Calculated properties

We ran DFT-r2SCAN on the (010) surface of HfMoSb4 (Cm, monoclinic) and found that its surface energy is 1.23 J/m2.
When the (10-17) surface of Y2GaTe (R-3m, rhombohedral) is calculated with DFT-r2SCAN, the surface energy is 0.89 J/m2.
When the (100) surface of SnBr2 (stannous bromide) (Pnma, orthorhombic) is calculated with r2SCAN+rVV10, the surface energy is 0.17 J/m2.
We ran r2SCAN+rVV10 on the (031) surface of Y6CoBi2 (Imm2, orthorhombic) and found that its surface energy is 1.07 J/m2.
When the (101) surface of Pd3AgBi (P21/m) is calculated with DFT-PBEsol, the surface energy is 1.16 J/m2.
We ran r2SCAN+rVV10 on the (31-1) surface of Y5Te8 (C2/m, monoclinic) and found that its surface energy is 0.49 J/m2.
We ran DFT-r2SCAN on the (11-21) surface of TaFeB (P-62m, hexagonal) and found that its surface energy is 3.28 J/m2.
When the (101) surface of In4GeSb2Te (I-42m, tetragonal) is calculated with DFT-r2SCAN, the surface energy is 0.51 J/m2.
We ran r2SCAN+U on the (010) surface of β′-lithium nickel phosphate (remark: may be polar) and found that its surface energy is 2.33 J/m2.
We ran DFT-r2SCAN on the (101) surface of La3Al2 (Immm) and found that its surface energy is 0.98 J/m2.
When the (211) surface of Hg2Nb2O7 pyrochlore is calculated with DFT-r2SCAN (remark: may be polar), the surface energy is 1.06 J/m2.
When the (111) surface of La5Au2 (C2/c) is calculated with DFT-r2SCAN (remark: perhaps lowered by a distortion), the surface energy is 0.86 J/m2.